{"formula": "PtPdPb", "sg": "C2/m", "xc": "PBEsol", "bulk modulus [GPa]": 140}
{"formula": "ZnPbSSe", "sg": "P6̄m2", "xc": "rVV10", "formation energy [eV per atom]": -0.51}